According to SevenNet-l3i5 (machine-learned potential), RbLiGeF6 (space group P312) (+2% biaxial strain in the (11-20) plane) has a mean atomic volume of 16.6 Å³ per atom. According to PET-OMat-S (machine-learned potential), In3Al5As3Sb5 (space group R3m) (on the lattice of Ga3Al5As3Sb5) has a bulk modulus of 67 GPa. At the HSE level, Sr2MgAsPO8 (space group R3m) shows a calculated direct band gap of 5.627 eV and an optical transition energy (median) of 12.86 eV. According to GGA-PBEsol, HfTiPd4 (space group P4/mmm) has an electronic density of states near the Fermi level (within about 0.4 eV) of 0.608 states/eV per atom and a total energy with respect to the Cmmm-ordered phase of 1.787 meV atom⁻¹. At the PBEsol+SOC level, ZrMn2P2 (space group I4/mmm) shows an electronic density of states near the Fermi level (within about 0.2 eV) of 0.811 states/eV per atom. According to WC, calcium hydride (CaH2) (space group Fm-3m) (+1% biaxial strain in the (001) plane) has a calculated electronic band gap of 0.00 eV. According to r²SCAN, CoAg2Sn4 (space group C2/m) has a mass per unit volume of 8.386 g cm⁻³, a mean distance to the closest neighbouring atom of 2.634 Å, a lattice constant a of 12.82 Å, a lattice parameter b of 4.145 Å, a cell length c of 5.691 Å and a lattice angle β of the conventional cell of 100.9 deg. At the HSE06+D3 level, 4H-SnS2 (space group P63mc) (-1% uniaxial strain along [11-20]) shows a mean atomic volume of 23.3 Å³ per atom.